Computed values

With PBEsol, we obtain for Hg incorporated on the In sublattice in InCu3O2 [R-3m] (1 in 4) a substitution energy of 0.38 eV. Calculations on Sn incorporated on the As sublattice in ordered AlP0.5As0.5 [R3m] (under +1.2% of biaxial strain in the (0001) plane ({111} on the underlying cubic axes), 1 in 7) with PBE yield a substitution energy of 2.65 eV. With LAK, we obtain for N incorporated on the O sublattice (site 2 of 2) in MgSeO [R3] (1 in 8) (remark: doubtful: it includes the strain energy of another functional's geometry) a substitution energy of 3.98 eV. Calculations on P incorporated on the O sublattice (next to 1 Hf and 2 Ti) in ordered Hf1.5Ti1.5N2O3 [Amm2] (1 in 18) with r2SCAN+D3(BJ) (remark: doubtful: it includes the strain energy of another functional's geometry) yield a substitution energy of 6.53 eV. Calculations on Ge incorporated on the Si sublattice in Be4NiSi [F-43m] (1 in 8) with WC (remark: doubtful: it includes the strain energy of another functional's geometry) yield a substitution energy of 0.59 eV. Calculations on W substituting for Nb in Ti2TaNbRu4 [R-3m] (1 in 4) with LDA (remark: doubtful: it includes the strain energy of another functional's geometry) yield a substitution energy of 1.12 eV. Calculations on Hf incorporated on the Na sublattice in C15 NaAu2 (1 in 8) with PET-OMAD-S (machine-learned potential) yield a substitution energy of 1.29 eV. Calculations on Ti incorporated on the Lu sublattice in zircon-type LuPO4 [I41/amd] (1 in 6) with MACE-MPA-0 (machine-learned potential) yield a substitution energy of 3.62 eV.